DFT results

At the r2SCAN on HSE06 geometries level, C on O's site next to Ti on Hf's site in HfZrO4 (Pc) (polar orthorhombic phase, Hf and Zr in alternate (001) planes, charge +1, spin 1/2, on the O site with 2 Hf and 1 Zr at a mean 2.11 Å, about C1 symmetry, nucleus: Zr with 6 O at 2.03 to 2.28 Å and 1 C at 2.59 Å, 2.59 Å from the atom with the most spin) (remark: hardly checked against measurements for such a metal; this charge is never the stable one; the isotropic part is numerically unsure by about 3 MHz; the isotropic part lacks core polarization; in a test radical the isotropic part was over 25% off the all-electron value) shows an a_iso(⁹¹Zr) of -64.9 MHz.